Computed values

According to DFT (r2SCAN), V2O5 in Pnma (element: O) has a mean screening shift of the O 1s core level of 0.82 eV.
At the DFT (r2SCAN) level, LuAu3O6 in P3121 shows a ΔEf of -1.10 eV atom⁻¹.